a-Al2O3 (7.2 OH/nm²), (tert-butyl)(dimethylamino)dimethylsilane adsorbed, cell footprint 1.11 nm², gas pressure set to 10 Pa / transition-state theory on rev-vdW-DF2//r2SCAN+rVV10 (remark: not checked against measurements; one patch of a glass that a learned potential made; the slab has a lower form) / base-10 logarithm of the equilibrium fractional coverage of the intact adsorbate at 250 °C, without reactions: -6.2
a-Ta2O5 (4.7 OH/nm²), tris(acetylacetonato)ruthenium adsorbed, cell footprint 1.27 nm², gas pressure set to 10 Pa / transition-state theory on rev-vdW-DF2//r2SCAN+rVV10 (remark: not checked against measurements; crowded by its periodic images; one patch of a glass that a learned potential made; the slab has a lower form) / base-10 logarithm of the equilibrium fractional coverage of the intact adsorbate at 250 °C, without reactions: -2.4
SiOCH model surface of methylated a-SiO2 (2.8 Si-CH3/nm², 1.4 OH/nm²), tricarbonyl(2,3-dimethylbutadiene)ruthenium adsorbed on a full inhibitor layer of bis(dimethylamino)dimethylsilane (bound by SiMe2(NMe2)2 + H* → SiC4H12N* + C2H7N; 0.7 per nm²), cell footprint 1.45 nm², gas pressure set to 10 Pa / transition-state theory on r2SCAN+rVV10 (remark: not checked against measurements; one patch of a glass that a learned potential made; the slab may have a lower form; with estimated vibrations) / base-10 logarithm of the equilibrium fractional coverage of the intact adsorbate at 250 °C, without reactions: -9.5
bare W(110) surface, (dimethylamino)dimethyl(3,3,3-trifluoropropyl)silane adsorbed, cell footprint 1.13 nm², gas pressure set to 10 Pa / transition-state theory on optB88-vdW//r2SCAN+rVV10 (remark: not checked against measurements) / base-10 logarithm of the equilibrium fractional coverage of the intact adsorbate at 250 °C, without reactions: -3.7
bare Ru(0001) surface, tricarbonyl(trimethylenemethane)ruthenium adsorbed on a full inhibitor layer of methanethiol (bound by MeSH → CH3S* + ½ H2; 6.3 per nm²), less one molecule per cell,, cell footprint 1.57 nm², gas pressure set to 10 Pa / transition-state theory on r2SCAN+rVV10 (remark: not checked against measurements; with estimated vibrations) / base-10 logarithm of the equilibrium fractional coverage of the intact adsorbate at 250 °C, without reactions: -8.5
a-HfO2 (6.7 OH/nm²), (cyclopentadienyl)tris(dimethylamido)hafnium adsorbed on a full inhibitor layer of butyl(dimethylamino)dimethylsilane (bound by SiMe2(nBu)(NMe2) + H* → SiC6H15* + C2H7N; 2.5 per nm²), less one molecule per cell,, cell footprint 1.19 nm², gas pressure set to 10 Pa / transition-state theory on r2SCAN+rVV10 (remark: not checked against measurements; one patch of a glass that a learned potential made; with estimated vibrations) / base-10 logarithm of the equilibrium fractional coverage of the intact adsorbate at 250 °C, without reactions: -6.9
pristine (100) surface of TiN, bis(cyclopentadienyl)ruthenium adsorbed on a full inhibitor layer of aniline (bound by aniline → C6H6N* + ½ H2; 4.5 per nm²), less one molecule per cell,, cell footprint 1.78 nm², gas pressure set to 10 Pa / transition-state theory on r2SCAN+rVV10 (remark: not checked against measurements; with estimated vibrations) / base-10 logarithm of the equilibrium fractional coverage of the intact adsorbate at 250 °C, without reactions: -0.4
β-Si3N4(0001) with surface group densities of 6.0 nm⁻² (OH) and 6.0 nm⁻² (NH), MoCl5 adsorbed, cell footprint 1.50 nm², gas pressure set to 10 Pa / transition-state theory on rev-vdW-DF2//r2SCAN+rVV10 (remark: not checked against measurements; includes a surface proton's move; the slab has a lower form) / base-10 logarithm of the equilibrium fractional coverage of the intact adsorbate at 250 °C, without reactions: -1.7
bare Mo(110) surface, HfCl4 adsorbed on a full inhibitor layer of acetic acid (bound by AcOH → C2H3O* + O* + ½ H2; 3.9 per nm²), cell footprint 1.54 nm², gas pressure set to 10 Pa / transition-state theory on r2SCAN+rVV10 (remark: not checked against measurements; with estimated vibrations) / base-10 logarithm of the equilibrium fractional coverage of the intact adsorbate at 250 °C, without reactions: 0.0
amorphous WO3 with an OH density of 4.1 nm⁻², as a model of native W oxide, tricarbonyl(2,3-dimethylbutadiene)ruthenium adsorbed, cell footprint 1.46 nm², gas pressure set to 10 Pa / transition-state theory on optB88-vdW//r2SCAN+rVV10 (remark: not checked against measurements; one patch of a glass that a learned potential made) / base-10 logarithm of the equilibrium fractional coverage of the intact adsorbate at 250 °C, without reactions: -5.6